First-principles data

gaseous Rh(PH2)Cl2 | ωB97X-D3(BJ) | permanent dipole moment: 2.68 D
germanium-doped InSb (F-43m) with a dopant concentration of 4.5×10²⁰ atoms/cm³ (3.12% of the antimony replaced), periodic array of neutral dopants, at the undoped r2SCAN+rVV10 lattice, no spin-orbit coupling | r2SCAN meta-GGA (remark: the same calculation in HSE06 missed its lab check) | calculated Δ(E_C − E_V) on doping for the host-like band edges: -0.032 eV
H3PO4-mediated Mo–O bond scission in the MoO3 model cluster MoO2(OH)-OMoO2OH in water, no further explicit waters, etchant at 1 mol/L, a path on which the metal first binds the new group | ωB97M-V/SMD//B3LYP-D4 (remark: this method missed its lab check; the metal has fewer neighbors than in many solids, so may react far more easily than its film; the metal may hold too few waters; ωB97M-V's barriers on metals are below measured ones; forms with a further bridge, which can be much lower, were left out) | maximum Gibbs energy rise from the reactants or any minimum to a later transition state at 25 °C: 35.9 kJ/mol | log₁₀(k_TST/s⁻¹) per bond (25 °C, [etchant] = 1 M): 6.5
amorphous In-Ga-Zn oxide (In:Ga:Zn = 1:2:1), Ga atom (neighbours O at 1.93, 1.94, 1.95 and 2.14 Å; H at 1.59 Å; nearest metal Zn at 2.88 Å; 1.59 Å from the defect) at an O vacancy holding one H (charge -1; as H on metal; the missing O was bonded to 1 In, 1 Ga and 1 Zn; nearest metals In at 1.6 Å, Zn at 1.9 Å, Ga at 2.1 Å, Ga at 3.1 Å and Ga at 3.3 Å) | HSE06 on r2SCAN geometries (remark: such values missed their lab check; a learned potential made the glass; it may ionize in a larger cell; metals trap two of the electrons, and in HSE06 such forms are almost never as stable as charge +1; includes a lasting rearrangement of the glass) | ⁷¹Ga NMR quadrupolar coupling parameter C_Q: -12.2 MHz | asymmetry parameter η of the electric field gradient tensor: 0.74
fragmentation of adsorbed SiH4 into adsorbed SiH3 and one hydrogen adatom on the Si-terminated (112) face of tetragonal WSi2 with silicon predeposited at an areal density of 7.2 atoms/nm², 1.24 nm² cell | optB88-vdW//rev-vdW-DF2 (remark: the same calculation in rev-vdW-DF2 missed its lab check on clean surfaces' barriers; the surface itself rearranges; an adsorbed state may be short-lived) | E_a,rev (from separately adsorbed products): 1.51 eV
amorphous gallium zinc oxide with an atomic Ga:Zn ratio of 1:1, Zn atom (bonded to 4 O; 3.44 Å from the defect) (the lower in shift of 2 such) at an O vacancy holding two H (charge +2; as one H on metal and a hydroxyl; the missing O was bonded to 2 Ga and 1 Zn; nearest metals Zn at 1.7 Å, Ga at 1.8 Å, Ga at 3.0 Å, Ga at 3.1 Å and Ga at 3.6 Å) | r2SCAN meta-GGA (remark: not checked against measurements; a learned potential made the glass; includes a lasting rearrangement of the glass; without the cell's charged background, about 0.2 eV higher per unit of positive charge; with the core hole its sign may differ) | Zn 1s BE shift (initial state only) vs. mean Zn BE of the defect-free film: -0.34 eV | ΔE_B(Zn 1s, initial state) with respect to the same site in the defect-free cell: 0.01 eV
amorphous indium gallium zinc oxide with an atomic ratio of In:Ga:Zn = 3:2:1, O atom (bonded to 2 Ga and 1 Zn at 1.82 to 1.99 Å), defect-free, quenched sample 8 | LAK on r2SCAN geometries (remark: such values missed their lab check; a learned potential made the glass) | C_Q(¹⁷O): 4.93 MHz
pristine Rh(111), surface Rh atom (bonded to 9 Rh, and to N of the adsorbate; 0.1 Å above the adsorbate-free surface's top heavy atom; one of 2 alike) beside the adsorbed product of the step NMe2* → MeN=CH2* + H* (earlier: NMe2 is adsorbed alone), coverage 1.01 per nm² | RPBE ΔSCF on r2SCAN+rVV10 geometries (remark: its lab check passed, but had no case like this; the product may have lower forms) | BE(Rh 3d5/2) relative to the Fermi edge with single-line experimental calibration: 307.17 eV | Rh 3d5/2 core-level shift with respect to the substrate line: -0.05 eV
gas-phase reaction MoCl2F3 + HF → MoClF4 + HCl | transition-state theory with Eckart tunneling on r2SCAN-D4//ωB97X-D3(BJ) (remark: the same calculation in ωB97M-V missed its lab check on rates) | log10 k at 100 °C (high-pressure limit, k in cm³ molecule⁻¹ s⁻¹): -11.5 | log10 k at 200 °C (high-pressure limit, k in cm³ molecule⁻¹ s⁻¹): -11.9 | log10 k at 300 °C (high-pressure limit, k in cm³ molecule⁻¹ s⁻¹): -12.2 | log10 k at 400 °C (high-pressure limit, k in cm³ molecule⁻¹ s⁻¹): -12.3
amorphous indium gallium zinc oxide with an atomic ratio of In:Ga:Zn = 5:1:6, Zn atom (bonded to 4 O at 1.93 to 2.11 Å), defect-free, quenched sample 6 | r2SCAN with semicore states (remark: such values missed their lab check; a learned potential made the glass) | ⁶⁷Zn quadrupole coupling C_Q (eQV_zz/h): 31.0 MHz
polar orthorhombic (Pca21) ZrO2 with S on 6.25% of the anion sites, stress-free, Zr32O60S4 cell, uniform polarization reversal with the polar and spacer layers swapping roles | HSE06 on r2SCAN+rVV10 geometries (remark: not checked against measurements) | barrier height for polarization switching: 72.0 meV per formula unit
HBr adsorbate on the clean (110) surface of copper, coverage 0.93 per nm², reacted: split into Br (on Cu) and H (on Cu), 1 Br-H bond opened | vdW-DF2 (remark: the same calculation in r2SCAN+rVV10 missed its lab check) | energy change on reactive adsorption of the gas-phase molecule (negative if exothermic): -1.48 eV
monolayer MoS2 with 5.7 O per nm² added, recoil ejection of SO2 from the surface, kick along the outward normal to the group SO2 as a whole, which has 2 S-O and 1 S-Mo bonds to the surface and whose S lies 1.18 Å below the highest atom, 1.40 nm² cell at 0 K, one trajectory after a recoil of 3.316 eV | r2SCAN molecular dynamics (remark: may be off, as the trajectory didn't conserve energy well) | net potential-energy increase ΔE_p after 18.86 fs: 1.00 eV | net potential-energy increase ΔE_p after 51.03 fs: 1.25 eV | net potential-energy increase ΔE_p after 102.03 fs: 1.76 eV | net potential-energy increase ΔE_p after 153.03 fs: 2.37 eV
4H-SiC, sulfur–oxygen complex (S_C–O_C), 4H polytype, charge +2, on the C site with 4 Si at 1.89 Å, atom: S with 4 Si at 2.17 to 2.46 Å and 1 O at 2.75 Å, part of the defect | r2SCAN meta-GGA | ground-state q_Bader(S): -1.52 e
Al_Si at a Si dangling-bond site backed by three C atoms near the SiO2/4H-SiC{0001} interface, 0.8 Å into the 4H-SiC from interface 1, the Si face, (0001), of 4H-SiC against SiO2 | HISS (remark: one site in one model; shallow levels aren't counted) | energetically favored charge state across the whole 4H-SiC bandgap: 0.00 e
hydrogen-terminated germanium (100)-(2×1) with one hydrogen atom at each end of every dimer, gain peak (mostly the antisymmetric C-H stretch of CH3 bonded to N) in the infrared difference spectrum (after less before, reacting groups only, field normal to the surface, 20 cm-1 line width) of the step Ge-H* + Hf(NEtMe)4 → Ge-NEtMe* + HfH(NEtMe)3, 1.3 nm² cell | r2SCAN+rVV10 (remark: not checked against measurements; the product may have lower forms) | infrared intensity per cell of a single line as high as the gain peak: 4.6 km/mol
surface-fluorinated monoclinic ZrO2(-111) (F coverage: 18.0 atoms/nm²), reaction Zr(PEt3)* + PEt3(g) → Zr(PEt3)2* at a top Zr atom (originally bonded to 6 F; already out on the surface, 6.4 Å from its lattice site), in a rebuilt form of the surface, 1.33 nm² cell | ωB97M-V//r2SCAN+rVV10 (remark: not checked against measurements; a state may be metastable; crowded by its periodic images; the surface has many rebuilt forms, and lower ones may exist; the surface is metastable, as it has a lower form) | energy change on ligand uptake: -1.58 eV
ordered AlSb0.5As0.5 in P-4m2, niobium-on-aluminum substitution, an ordered alloy | r2SCAN+rVV10 with HSE06 band edges (remark: spin-orbit coupling matters here, and is left out; less sure for a partly filled d or f shell) | donor level (+1/0) above E_v: 0.43 eV | donor ionization energy (+1/0): 0.90 eV
α-AlF3(01-12) with one added AlF3 unit, ligand transfer F* + SnCl4 → Cl* + SnFCl3, which hands Cl to the added Al atom (originally bonded to 5 F), 1.92 nm² cell | rev-vdW-DF2//r2SCAN+rVV10 (remark: not checked against measurements) | reactant adsorption energy before reaction (negative means binding): -1.12 eV | ΔE_r from isolated reactants to desorbed products: 0.65 eV | reaction energy to the adsorbed products, referenced to the separated reactants, excluding desorption: -0.98 eV | desorption energy of the volatile product: 1.63 eV
(0001) surface of β-Si3N4 covered by 6.0 NH2 and 6.0 NH per nm², reaction N-H* + Mn(EtCp)2 → N-Mn(EtCp)* + EtCpH (first ligand exchange), 1.50 nm² cell | RPBE//r2SCAN+rVV10 (remark: not checked against measurements) | desorption energy of the gas-phase product: -0.99 eV
Mg segregant at the Ti-terminated Ru(0001)/TiN(111) coincidence interface, substituting on the most compressed Ru site, one solute atom per 1.01 nm², matched at 16:13 surface cells, rotated by 13.9°, TiN strained by 0.3% and 0.3% | r2SCAN meta-GGA (remark: not checked against measurements; an idealized interface, with no sites tried inside the TiN) | segregation energy ΔE_seg from a bulk Ru substitutional site (negative if bound): -0.23 eV
rutile TiO2 with 1 Ga for Ti and 1 Sb for Ti in 16 formula units, lowest arrangement found, stress-free, space group Fmm2 | r2SCAN+rVV10 (remark: not checked against measurements) | fractional contribution of oxygen to the valence band edge: 0.98 | fractional contribution of titanium to the conduction band edge: 0.93
AlN, carbon–beryllium complex (C_N–Be_Al), charge +1, spin 1/2, about Cs symmetry | HSE06 hybrid DFT (remark: this charge is never the stable one) | spin population summed over all Al atoms: 0.18 electrons | spin population summed over all Be atoms: 0.00 electrons | spin population summed over all C atoms: 0.56 electrons | spin population summed over all N atoms: 0.26 electrons
lone calcium adatom on suspended monolayer 1H-MoSe2 with a molybdenum monovacancy | r2SCAN+rVV10 (remark: not checked against measurements; a trap on the path costs more to leave; leaving the opening costs more) | penetration barrier through the sheet from the landing site: 0.37 eV